tetragonal Ti6Ru2CoNiCu2 [I4mm] by WC (remark: doubtful: it includes the strain energy of another functional's geometry) => energy of mixing ΔE_mix (reference states: Ti3RuCoCu and Ti3RuNiCu, both in space group P4mm) -0.971 meV/atom